Si0.75Ge0.25(110)/SiO2 interface with Si0.75Ge0.25 pseudomorphically strained to Si, Si dangling bond (backed by three Si, a centre of the Pb family) near the interface, 0.9 Å into the Si0.75Ge0.25 from interface 1, total charge 0, reaction: Si• + H2 → Si-H + H; HISS (remark: one path at one site in one model; the released atom ends up bonded, not free; the same calculation in HSE06 missed its lab check); relative energy of the transition state (zero: separated neutral dangling bond and H2 gas molecule): 1.35 eV; reaction energy at infinite separation of reactants and products: 1.03 eV
near-interface Si dangling bond with three C back-bonds at nitrided SiO2 on polar-face 4H-SiC, 0.7 Å into the 4H-SiC from interface 1, the Si face, (0001), of 4H-SiC against nitrided SiO2, total charge 0, reaction: Si• + H2 → Si-H + H; RPBE (remark: one path at one site in one model; a doubtful saddle; no saddle lies above both ends; the same calculation in HSE06 missed its lab check); relative energy of the transition state (zero: separated neutral dangling bond and H2 gas molecule): 1.20 eV
an N dangling bond (backed by three Ga) near the interface of SiO2 on the polar faces of GaN, 0.9 Å into the GaN from interface 2, the N face, (000-1), of GaN against SiO2, total charge 0, reaction: N• + H2 → N-H + H; r²SCAN (remark: one path at one site in one model; a higher saddle may be missing; not checked against measurements); relative energy of the transition state (zero: separated neutral dangling bond and H2 gas molecule): 1.10 eV
an N dangling bond (backed by two Ga and one Al) near the interface of Al2O3 on Al0.25Ga0.75N(0001), 1.1 Å into the Al0.25Ga0.75N from interface 2, the N face, (000-1), of Al0.25Ga0.75N against Al2O3, total charge 0, reaction: N• + H2 → N-H + H; r²SCAN (remark: one path at one site in one model; a doubtful saddle; no saddle lies above both ends; not checked against measurements); relative energy of the transition state (zero: separated neutral dangling bond and H2 gas molecule): 0.79 eV